Computed values

rev-vdW-DF2 predicts that Ru(0001) with adsorbed Si(CH3)3 has a d_min(C–Ru), adsorbate C to surface Ru of 2.52 angstrom, a d_min(Si–Ru), adsorbate Si to surface Ru of 2.44 angstrom and a d_max(C-Si) within the adsorbate of 1.93 angstrom.